r²SCAN predicts that a helium interstitial in cobalt disilicide (CoSi2) (space group Fm-3m, cubic) (He at its preferred site, with 8 Si and 6 Co in its coordination shell) has a shortest He-Si distance of 2.34 Å, a shortest He-Co distance of 2.67 Å and a distance of He from the nearest ideal Si site of 2.30 Å.